* amorphous porous organosilicate (SiCOH) with a 2:3 molar ratio of methyl groups to silicon (Si27C18O45H54 structural model), reaction Si-O + NH3 → Si-NH2 + H-O of one molecule with one Si-O bond, at the product geometry following scission of a representative 1.62 Å bond in a 141° Si–O–Si linkage, attacked Si originally attached to 3 O and 1 C, leaving-group O to 2 Si: r²SCAN+rVV10 (remark: the glass is a bond-switching model) distance between the attacked Si and the leaving O 3.33 Å, distance of the molecule's nitrogen atom from the attacked silicon atom 1.72 Å, separation of the migrating hydrogen from the molecule-derived nitrogen 1.78 Å, leaving O–transferred H separation 0.99 Å